Calculations on the (001) surface plane of B31 NiSi (11.2 Å film) with PBE yield a mean nearest-neighbor separation of 2.283 Å, a slab thickness between the outermost nuclei of 9.778 Å and a minimum distance between any two atoms of 2.254 Å.
With PBEsol, we obtain for the (100) surface plane of AgCu2AuSn2 (#107) (4.1 Å film) a mean nearest-neighbor separation of 2.565 Å, a slab thickness between the outermost nuclei of 3.944 Å and a minimum distance between any two atoms of 2.484 Å.